Computed values

| formula | symmetry | method | small-sphere absorption in water over the 400–700 nm range [μm²/μm³] | small-sphere absorption in water over the 700–1350 nm range [μm²/μm³] |
|---|---|---|---|---|
| Ni2ZnAl2 | P4/mbm | r2SCAN meta-GGA | 15 | 4.8 |
| ZnIr4La2As3 | #115 | r2SCAN meta-GGA | 13 | 5.3 |
| Ti6CN | #163 | r2SCAN meta-GGA | 16 | 4.7 |
| Zn4Pt2Y3 | #12 | r2SCAN meta-GGA | 29 | 4.5 |
| InRh5Sr2B2 | #127 | r2SCAN meta-GGA | 18 | 8.0 |
| CuNi2Y2 | #15 | r2SCAN meta-GGA | 16 | 5.1 |
| SrEuAg2S2F2 | P4mm | r2SCAN meta-GGA | 2.5 | 1.8 |
| Hf3Cu6Ga5 | Immm | r2SCAN meta-GGA | 17 | 5.6 |